Task: estimate the DFT (r2SCAN) result for C substituting for O, with H added, near the a-HfO2/a-InGaZnO4 interface (z = 1.0 Å into amorphous InGaZnO4, with z = 0 at interface 2) (remark: one site in one model; one charge is only metastable; includes a wider rearrangement of the stack; the same calculation in HSE06 missed its lab check).
Answer: +3/+2 CTL referenced to the VBM of amorphous InGaZnO4 2.62 eV

Task: estimate the rev-vdW-DF2 result for the band of the symmetric C-H stretch of CH3 bonded to N (4 modes per cell) at the reacting site after the step O-SiMe3* + ZrCp(NMe2)3 → O-Zr(C5H5)(NMe2)2* + SiMe3(NMe2) (earlier: SiMe3(NMe2) binds at O-H and loses NMe2 as HNMe2) on hydroxylated α-cristobalite SiO2(101) (single silanols, 4.9 OH/nm²) (1.6 nm² per periodic cell) (remark: such values missed their lab check in r2SCAN+rVV10; the product may have lower forms).
Answer: intensity-weighted harmonic frequency ΣI_iω_i/ΣI_i 2872 1/cm

Q: What does ωB97X-D3(BJ) give for YCl3 + Zn(C2H5)2 → Y(C2H5)Cl2 + Zn(C2H5)Cl (gas-phase ligand exchange)?
A: The ΔrS(298 K, 1 bar) is 7.3 J/(mol K) and the ZPE correction to ΔH_rxn is -3.1 kJ/mol.

Q: What does harmonic transition-state theory on optB88-vdW//rev-vdW-DF2 give for the reaction MoF6* → MoF5* + F* on Mo(321) precovered with 16.2 B per nm² (1.11 nm² cell) (remark: the same calculation in rev-vdW-DF2 missed its lab check on clean surfaces' barriers; the surface itself rearranges; the search may have missed a lower arrangement of the layer; DFT didn't follow the whole path; may be too fast, as any rise to the separated fragments isn't counted)?
A: The lg(k_fwd/s⁻¹) at 200 °C is 1.1, the lg(k_fwd/s⁻¹) at 300 °C is 3.0, the lg(k_fwd/s⁻¹) at 400 °C is 4.3 and the log10 γ at 300 °C, γ = reaction probability per gas-surface collision is 0.0.

Task: estimate the HISS result for O_i near the HfO2/GaN(0001) interface (4.4 Å from interface 2 into the amorphous HfO2, N-polar (000-1) GaN/HfO2, 3 Hf + 1 O neighbours in charge state 0, 4 Hf in charge state -2) (remark: one site in one model; includes a wider rearrangement of the stack; not converged with the cell's size; the same calculation in HSE06 missed its lab check).
Answer: Et − Ev (0/-2), GaN 1.26 eV

Q: What does DD-RSH-CAM give for iron replacing aluminum in InAl3As4 in P-43m (ordered alloy) (remark: less sure for a partly filled d or f shell; this method missed its lab check)?
A: The (0/-) CTL above the VBM is 0.66 eV and the (0/-) CTL below the CBM is 1.60 eV.

Task: estimate the PBE0-D3(BJ)/SMD//B3LYP-D4 result for Si-N bond breaking in silicon oxynitride (modeled by the cluster Si(OSiH3)(NH2)2-NHSiH3) by H2O with assistance from NH3 in aqueous solution (microsolvated by 3 extra waters, 1 mol/L etchant, associative route) (remark: this method missed its lab check; in ωB97M-V/SMD it lies below a neighboring minimum, so is no barrier from that side).
Answer: G_rel of the 2nd TS (H transfer, 25 °C, reference: reactants at infinite separation) 38.1 kJ/mol, free energy of the third activated complex (H transfer) relative to the sum of the individual reactant free energies at 25 °C 33.8 kJ/mol and ΔG(TS5) vs. separated reactants (H transfer, 25 °C) 32.7 kJ/mol

Q: What does r2SCAN+rVV10 give for a single N atom adsorbed on W(100) (remark: probably depends on the cell's size; the slab's magnetism may be an artefact)?
A: The distance to the closest W atom at the transition state for the easiest surface hop is 1.89 Å, the perpendicular height at the transition state for the most favourable hop, referenced to the clean surface's highest atom is 1.14 Å, the Bader charge at the transition state of the lowest-barrier hop is -1.25 e and the magnitude of the adatom's Hirshfeld magnetic moment (spin only) at the easiest hop's transition state is 0.00 μB.